Calculated properties

r²SCAN+rVV10 run on tetragonal La5AuTe4 (I4/m) finished: bulk modulus = 60 GPa
r²SCAN+rVV10 run on Sr2Pd3In (R-3m) finished: equilibrium crystal shape (ECS) elongation = 1, degree of flatness of the equilibrium particle shape = 1, area fraction of the dominant facet family in the Wulff shape = 23 %, average surface energy γ_avg of the Wulff particle = 1.004 J/m2, formation energy of a 5-nanometer particle = -0.507 eV atom⁻¹, sphericity (Wulff construction) = 0.97
r²SCAN run on UZrC2 (R-3m), interstitial Cl (remark: with one C atom pushed out of its site) finished: ΔV on adding one Cl atom = 18.6 Å^3
r²SCAN run on cubic CaGdPt4 (F-43m), (3 1 1) face finished: surface formation energy = 1.52 J/m2
HSE06 with spin-orbit coupling where it matters, averaged at 300 K, over all directions run on chalcopyrite CdSnP2 finished: direction-averaged hole mass from HSE06 = 0.44 m_e
r²SCAN run on monoclinic NdTa3O9 (P21/m) finished: heat of formation = -3.31 eV atom⁻¹
G0W0@r²SCAN run on triclinic AgCd3InS5 (P1) finished: computed QP gap at the G0W0 level = 1.96 eV
r²SCAN run on RbMo3S3 (P63/m), (10-10) surface finished: E_ad of H using r²SCAN = 1.02 eV, E_ad of N using r²SCAN = 1.71 eV, E_ads(H) − E_ads(N) (r2SCAN) = -0.69 eV
HSE06 run on tetragonal Hg3ZnSe4 (I-42m) finished: computed E_g^dir = 0.39 eV
the Wannier-Mott model (on r²SCAN's masses and permittivity) run on chalcopyrite MgSnAs2 (I-42d) (remark: by the Wannier-Mott model) finished: computed exciton binding energy included in the optical gap = 0.01 eV
r²SCAN+rVV10 run on tetragonal Ba2MgZr3O9 (P4/mmm) finished: computed E_gap = 3.19 eV
r²SCAN+U run on cubic Sc3MoO6 (Ia-3) finished: bulk modulus = 187 GPa
DD-r²SCANH with spin-orbit coupling run on trigonal Mg5In2Se8 (P-3m1) finished: DD-r2SCANH minimum direct gap minus fundamental gap = 0.00 eV
r²SCAN run on triclinic CaAl2Si6O16 (P1), (0 1 -1) face finished: surface formation energy = 1.35 J/m2
r²SCAN run on parakeldyshite (Na2ZrSi2O7) (P-1) finished: bulk modulus = 59 GPa
r²SCAN run on tetragonal Mn2As (P4/nmm) (remark: the magnetic order is undecided) finished: largest site-resolved magnetic moment = 3.99 μB, net magnetization = 0.00 T, absolute value of the spin polarization at E_F = 0.00 %, energy by which FM order is favored over the best competing order = -121 meV per magnetic atom; vs expt.: ordered moment = 3.5 μB (tetragonal, for Mn, 290 K, Mn II site)
r²SCAN+rVV10 run on monoclinic Li2In2GeSe6 (Cc) finished: modulus of elasticity in shear = 16 GPa, Young's modulus = 40 GPa
r²SCAN run on tetragonal AgCu2SbS4 (I-42m), (1 0 2) face finished: surface formation energy = 0.35 J/m2
r²SCAN run on orthorhombic Sc5As2Se (Pnma) finished: magnetic moment = 0.00 μ_B/atom
HSE06 with spin-orbit coupling run on orthorhombic Cs2CuNbSe4 (Fddd) finished: E_g,dir − E_g (HSE06+SOC) = 0.39 eV, E_g(HSE06) − E_g(HSE06+SOC) = 0.05 eV
r²SCAN run on Mn5Ga (Cmmm), (131) surface finished: H2O adsorption energy ΔE_ads in the molecular state from r2SCAN = -0.48 eV
RPBE run on rhombohedral Zr3O2 (R-3c), (11-23) face finished: adsorption energy of atomic hydrogen at the GGA-RPBE level = -1.00 eV
r²SCAN+rVV10, against HSE06's band edges run on cubic Mg3ZnTe4 (P-43m), Li_{Mg} finished: E_A − E_V = 0.58 eV, ionization energy of the deepest defect level, measured from the nearer band edge = 0.58 eV
r²SCAN+D3 run on monoclinic AsTeSe4 (C2/m), (1 1 0) face finished: surface formation energy = 0.25 J/m2